First-principles data

- α-cristobalite SiO2(101) slab bearing 4.9 single silanols (≡Si-OH) per square nanometer of surface, band of the bend of OH bonded to In (mixed with the torsion of OH bonded to Si; the higher in wavenumber of 2 such; one mode per cell) at the reacting site after the step In-O-H* + HfCl4 → In-O-HfCl3* + HCl (earlier: InMe3 binds at O-H and loses Me as CH4, then H2O replaces the grafted group's Me with OH, releasing CH4 (twice)), simulation cell of 1.6 nm²: GGA-PBEsol (remark: not checked against measurements; another conformer than in r2SCAN+rVV10; the product may have lower forms; rough, from few k-points) infrared intensity (per cell, summed over both in-plane directions) 180 km/mol
- reaction Ni(acac)2(g) → Ni(s) + 9/2 C(s) + 2 CO2(g) + 7/2 CH4(g), acac: acetylacetonate: optB88-vdW//rev-vdW-DF2 (remark: this method missed its lab check, putting depositions too far uphill) electronic reaction energy -2.71 eV, reaction free energy with each gas at 1 bar (200 °C) -5.79 eV, reaction free energy with each gas at 1 bar (300 °C) -6.37 eV, reaction free energy with each gas at 1 bar (400 °C) -6.93 eV